First-principles data

| crystal | system | functional | remark | (+1/0) charge transition level above the VBM of orthorhombic Hf$_{0.5}$Zr$_{0.5}$O$_{2}$ [eV] | (0/-1) charge transition level above the VBM of orthorhombic Hf$_{0.5}$Zr$_{0.5}$O$_{2}$ [eV] |
|---|---|---|---|---|---|
| an O vacancy with added Cl near the interface of orthorhombic Hf0.5Zr0.5O2(100) on amorphous SiO2 | 0.7 Å into the orthorhombic Hf0.5Zr0.5O2 from interface 1 | HSE06 hybrid DFT | one site in one model; this method missed its lab check | 5.21 | 5.42 |